a-In-Ga-O (cation ratio In:Ga = 1:1), Ga atom (bonded to 5 O; 2.50 Å from the defect) at interstitial H (charge -1; as a hydroxyl; nearest metals Ga at 2.5 Å, Ga at 2.5 Å, Ga at 2.5 Å, In at 2.5 Å and Ga at 3.1 Å)
functional: r²SCAN
remark: not checked against measurements; a learned potential made the glass; metals trap two of the electrons, and in HSE06 such forms are almost never as stable as charge +1; includes a lasting rearrangement of the glass; without the cell's charged background, about 0.2 eV higher per unit of positive charge; with the core hole its sign may differ
Ga 1s BE shift (initial state only) vs. mean Ga BE of the defect-free film: -0.12 eV
initial-state Ga 1s core-level binding energy shift relative to the same atom in the defect-free structure: 0.15 eV